DFT results

Mo self-diffusion along the Σ3 (111)[1-10] symmetric tilt grain boundary in bcc Mo by RPBE (remark: the same calculation in r2SCAN missed its lab check) -> Mo vacancy migration energy along [11̄0] 0.64 eV, Mo vacancy migration energy along [112̄] 0.64 eV, diffusion barrier of the Mo self-interstitial along [11̄0] 1.16 eV, diffusion barrier of the Mo self-interstitial along [112̄] 1.16 eV